HISS predicts that C_i in 3C-carborundum (total magnetic moment 0 μB for q = +2 and 1 μB for q = +1) (remark: this method missed its lab check) has a charge-state transition level (2+/1+) referenced to the VBM of 1.23 eV and a charge-state transition level (2+/1+) under the CBM of 1.52 eV.
DD-RSH-CAM predicts that B_O in ζ-diniobium pentoxide (8f Wyckoff site, 2 Nb neighbours, mean distance 1.94 Å) (remark: a lower state may be missing; an unsure finite-size correction) has a charge-state transition level (5+/4+) referenced to the VBM of 3.71 eV and a charge-state transition level (5+/4+) under the CBM of 1.11 eV.
DD-RSH-CAM gives Au_i in ordered Hf0.5Zr0.5O2 [P2_1] (ordered alloy) (remark: a lower state may be missing; spin-orbit coupling matters here, and is left out; the carriers may be the host's own; less sure for a partly filled d or f shell; a charge may not be stable; this method missed its lab check) a charge-state transition level (4+/3+) referenced to the VBM of 1.00 eV, a charge-state transition level (4+/3+) under the CBM of 5.72 eV, a charge-state transition level (3+/2+) referenced to the VBM of 2.33 eV, a charge-state transition level (3+/2+) under the CBM of 4.39 eV, a charge-state transition level (2+/1+) referenced to the VBM of 2.42 eV and a charge-state transition level (2+/1+) under the CBM of 4.30 eV.
DD-RSH-CAM gives As_O in alpha-quartz germanium(IV) oxide [P3_121] (remark: not converged with the cell's size; the host's gap may be too wide; this method missed its lab check) a charge-state transition level (5+/3+) referenced to the VBM of 3.70 eV and a charge-state transition level (5+/3+) under the CBM of 4.68 eV.
HSE gives Ta_Mg in orthorhombic ordered Mg0.5Zn0.5O [Pmc2_1] (ordered alloy) (remark: spin-orbit coupling matters here, and is left out; less sure for a partly filled d or f shell; the host's gap may be too narrow) a charge-state transition level (3+/2+) referenced to the VBM of 3.13 eV and a charge-state transition level (3+/2+) under the CBM of 0.74 eV.
HSE gives the Hf_Al–V_N pair in wurtzite aluminium nitride [P6_3mc] (most stable geometry for each charge state) (remark: not checked against measurements) a charge-state transition level (1+/0) referenced to the VBM of 3.36 eV, a pressure derivative of the (+1/0) level position above the valence-band maximum of 3 meV/GPa and a pressure derivative of the (+1/0) level depth below the conduction-band minimum of 41 meV/GPa.
HSE predicts that Li on Ga's site next to P on N's site in wurtzite GaN [P63mc] (in its lowest form at each charge) (remark: not checked against measurements) has a charge-state transition level (1-/2-) referenced to the VBM of 1.97 eV, a pressure derivative of the (-1/-2) level position above the valence-band maximum of 13 meV/GPa and a pressure derivative of the (-1/-2) level depth below the conduction-band minimum of 26 meV/GPa.
HSE gives the Ga_Si–Zn_Si pair in elemental silicon-I (total magnetic moment 1 μB for q = 0 and 0 μB for q = -1) a charge-state transition level (0/1-) referenced to the VBM of 0.22 eV and a charge-state transition level (0/1-) under the CBM of 0.92 eV.
DD-r2SCAN predicts that the F_O–Ti_Hf pair in baddeleyite-type hafnium(IV) oxide (3-coordinate O site, mean O–Hf bond length 2.08 Å, spin-only moments 1 μB (charge 0) and 2 μB (charge -1)) has a charge-state transition level (0/1-) referenced to the VBM of 5.28 eV and a charge-state transition level (0/1-) under the CBM of 1.30 eV.